rev-vdW-DF2 run on AlCp adsorbed on Al/Ru-terminated RuAl(110) (remark: an adsorbate's ring lies on the surface, and has nearly left its metal) finished: shortest bond from adsorbate Al to surface Ru = 2.46 Å, shortest bond from adsorbate Al to surface Al = 2.57 Å, shortest bond from adsorbate C to surface Ru = 2.23 Å, Al-C bond length within the adsorbate = 2.08 Å, longest C-C bond length within the adsorbate = 1.53 Å